Simulation summary

At the strained cells' levels (r2SCAN, without spin-orbit coupling) level, LaInH6 (space group R-3) (temperature: 300, bands: hse06, carriers: holes, doping: 19) shows a deformation potential E_def of the valence band of 1.3 eV.
According to strained cells' levels (r2SCAN, without spin-orbit coupling), MgSb2I2 (space group R-3m) (temperature: 300, bands: hse06, carriers: holes, doping: 19) has a deformation potential E_def of the valence band of 3.4 eV.
At the DFT (r2SCAN) level, BeIBr (space group Cmmm) (temperature: 300, carriers: holes, doping: 19) shows a deformation potential E_def of the valence band of 1.8 eV and a high-frequency dielectric constant ε∞ used in the AMSET calculation of 3.2.
According to strained cells' levels (r2SCAN, without spin-orbit coupling), Li6MgO4 (space group R-3m) (temperature: 300, bands: hse06, carriers: holes, doping: 19) has a deformation potential E_def of the valence band of 2.8 eV.